Q: What does PBEsol ΔSCF on r2SCAN+rVV10 geometries give for a surface Ta atom (bonded to 5 N, and to O of the adsorbate; 0.6 Å below the adsorbate-free surface's top heavy atom; one of 2 alike) beside intact adsorbed HCOOH on distorted form of the adsorbate-free c-TaN(100) surface (coverage 0.65 per nm²) (remark: its lab check passed, but had no case like this; the thin slab distorts; the surface is metastable, as it has a lower form; the slab is probably too thin, so it may be 0.4 eV off; at best metastable, as a reacted form is lower)?
A: The Ta 4f7/2 core-level shift with respect to the substrate line is -0.18 eV.